1. (100) In2STe2 surface (Imm2, #44), 4.4 Å film: PET-OMAD-S (machine-learned potential) surface formation energy 0.29 J/m2
2. AlWO4 (C2/m, #12), Fe_{Al}, 1 in 8: LDA+U total spin moment ms of the cell 4.998 μ_B, largest on-site spin moment 4.064 μ_B
3. GeBi2Te4 (R-3m), W substituting for Bi, 1 in 8: hybrid DFT (HSE06) (remark: doubtful: it includes the strain energy of another functional's geometry) substitutional energy 1.78 eV
4. AgTbTe2 (P-42_1m, #113): DFT (PBEsol) (remark: not the ground state) largest on-site spin moment 5.827 μ_B
5. As2O3 (C2, #5), free-standing 2D crystal, 4 layers: rVV10 E_vac − E_CBM 2.74 eV
6. YCu3Ga2 (P63/mmc), (10-10) surface, 7.1 Å film: HISS (remark: doubtful: it includes the strain energy of another functional's geometry) surface formation energy 1.51 J/m2
7. Al5Ga3As8 (Pm, #6), As_{Ga}⁰ (site 2 of 3), 64-atom cell, from the pure elements: DFT (r2SCAN) defect formation enthalpy ΔHf 2.41 eV
8. CsSbF4 (C2): hybrid DFT (HSE06) shortest nearest-neighbor distance 1.936 Å